Simulation summary

intermetallic Ca2MgCo2 (No. 71); DFT-r2SCAN (remark: doubtful: it relaxed to a cell whose proportions differ from the given one's by over 8%); electronic density of states near the Fermi level (within about 0.2 eV) 0.684 states/eV per atom; spin polarization near E_F -29.45 %; VRH shear modulus G 25.80 GPa; Hill Young's modulus E_H 65.01 GPa; largest local magnetic moment (spin contribution) 1.788 μB; Poisson's ratio ν_H in the Hill approximation 0.260
neodymium iron nickel oxide Nd2FeNiO6 (No. 123); DFT-PBEsol; electronic density of states near the Fermi level (within about 0.2 eV) 1.851 states/eV per atom; spin polarization near E_F 65.51 %; largest local magnetic moment (spin contribution) 2.938 μB
intermetallic Ag5RhPt2 (No. 156); DFT-r2SCAN; electronic density of states near the Fermi level (within about 0.2 eV) 0.603 states/eV per atom; spin polarization near E_F -17.19 %
calcium lanthanum iron silicide CaLaFe4Si4 (No. 123); vdW-DF2; electronic density of states near the Fermi level (within about 0.2 eV) 0.729 states/eV per atom
intermetallic Ru4NiAl5 (No. 12), uniaxial [010] strain of +3%; TM; electronic density of states near the Fermi level (within about 0.2 eV) 0.490 states/eV per atom
Au2KO4P (No. 121); revTPSS; electronic density of states near the Fermi level (within about 0.2 eV) 0.098 states/eV per atom
L21 CuNi2Sn; DFT-r2SCAN; electronic density of states near the Fermi level (within about 0.2 eV) 0.518 states/eV per atom; ⟨v_F⟩ 6.493 10⁵ m/s
intermetallic CaMg3La2Ni4 (No. 21); DFT-r2SCAN; electronic density of states near the Fermi level (within about 0.2 eV) 0.653 states/eV per atom
intermetallic Fe6AlSn (No. 123); DFT-r2SCAN; electronic density of states near the Fermi level (within about 0.2 eV) 0.787 states/eV per atom; spin polarization near E_F -56.33 %; largest local magnetic moment (spin contribution) 2.712 μB
MoS2Se2Ta (No. 187), -1.6% equibiaxial strain in (0001); rVV10; electronic density of states near the Fermi level (within about 0.2 eV) 0.480 states/eV per atom
intermetallic Sc4ZrFe5 (No. 123); DFT (LDA); electronic density of states near the Fermi level (within about 0.2 eV) 1.220 states/eV per atom; spin polarization near E_F -50.41 %; largest local magnetic moment (spin contribution) 0.810 μB
intermetallic La3PdGa5 (No. 189); DFT-PBEsol; electronic density of states near the Fermi level (within about 0.2 eV) 0.617 states/eV per atom
intermetallic TiNb2Pt4Al (No. 166), constrained to the TiNb2Ru4Al lattice; DFT-r2SCAN; electronic density of states near the Fermi level (within about 0.2 eV) 0.694 states/eV per atom; C11 426.9 GPa; C12 322.9 GPa; C13 179.0 GPa; C33 493.0 GPa; C44 51.11 GPa
intermetallic Cu5Zn4Tl (No. 123); DFT-HSE06; electronic density of states near the Fermi level (within about 0.2 eV) 0.208 states/eV per atom
Rb2CuPo2 (Ibam), +1.5% biaxial strain in the (001) plane; r²SCAN-L; electronic density of states near the Fermi level (within about 0.2 eV) 0.947 states/eV per atom
yttrium germanide YGe2 (No. 141), +2% equibiaxial strain in (001); SCAN+rVV10; electronic density of states near the Fermi level (within about 0.2 eV) 0.328 states/eV per atom
Cu2SnGeO6 (Pmm2), -1% biaxial strain in the (001) plane; DFT (LDA); electronic density of states near the Fermi level (within about 0.2 eV) 0.467 states/eV per atom
gamma-TiCu (P4/nmm), +2.25% shear strain between [110] and [001]; SOGGA; electronic density of states near the Fermi level (within about 0.2 eV) 0.598 states/eV per atom; ⟨v_F⟩ 3.868 10⁵ m/s; energy difference ΔE with respect to the unstrained lattice 2.165 meV atom⁻¹; τ_shear 2.244 GPa
intermetallic TiCu6Al (No. 25); r²SCAN-L; electronic density of states near the Fermi level (within about 0.2 eV) 0.463 states/eV per atom
intermetallic Co2PtCu (No. 47); PBEsol+SOC; electronic density of states near the Fermi level (within about 0.2 eV) 1.113 states/eV per atom; largest local magnetic moment (spin contribution) 1.679 μB; maximum absolute site-resolved orbital moment m_orb 0.086 μB
Ag4O5Te (No. 79); DFT-PBEsol; electronic density of states near the Fermi level (within about 0.2 eV) 0.356 states/eV per atom
CrB (P63/mmc); MS0; electronic density of states near the Fermi level (within about 0.2 eV) 0.675 states/eV per atom; ⟨v_F⟩ 2.891 10⁵ m/s
intermetallic Pd2Co3Pt2Ni (No. 119); DFT-HSE06; electronic density of states near the Fermi level (within about 0.2 eV) 0.374 states/eV per atom; spin polarization near E_F -41.22 %; largest local magnetic moment (spin contribution) 2.428 μB
NbMoW5 (Cm); mBEEF; electronic density of states near the Fermi level (within about 0.2 eV) 0.408 states/eV per atom
In2BiSb (P21/m); DFT-HSE06 (remark: doubtful); electronic density of states near the Fermi level (within about 0.2 eV) 0.169 states/eV per atom
Sn2InTe4 (P2/m); DFT-r2SCAN; electronic density of states near the Fermi level (within about 0.2 eV) 0.349 states/eV per atom; VRH shear modulus G 19.78 GPa; Hill Young's modulus E_H 49.92 GPa; Poisson's ratio ν_H in the Hill approximation 0.262; speed of sound (longitudinal, polycrystalline) 3.146 km/s; transverse wave speed c_T in a polycrystalline solid 1.787 km/s
CV2 (P-3m1), -2.4% uniaxial strain along [0001]; DFT-PBEsol; electronic density of states near the Fermi level (within about 0.2 eV) 0.595 states/eV per atom; ⟨v_F⟩ 2.237 10⁵ m/s; energy difference ΔE with respect to the unstrained lattice 8.782 meV atom⁻¹; uniaxial stress (tension positive) -10.91 GPa
NaHf2Cl6 (P-31m); DFT-r2SCAN; electronic density of states near the Fermi level (within about 0.2 eV) 0.851 states/eV per atom
intermetallic V5Ir (No. 65); DFT-PBEsol; electronic density of states near the Fermi level (within about 0.2 eV) 0.788 states/eV per atom
CMoNTi (No. 160); WC; electronic density of states near the Fermi level (within about 0.2 eV) 0.391 states/eV per atom; ⟨v_F⟩ 5.243 10⁵ m/s
intermetallic PdFeCo6 (No. 65); AM05; electronic density of states near the Fermi level (within about 0.2 eV) 1.056 states/eV per atom; spin polarization near E_F -70.60 %; largest local magnetic moment (spin contribution) 2.635 μB
Cu2CoGeTe4 (I-42m); DFT-r2SCAN (remark: not the ground state); electronic density of states near the Fermi level (within about 0.2 eV) 0.215 states/eV per atom; spin polarization near E_F -18.97 %; largest local magnetic moment (spin contribution) 2.210 μB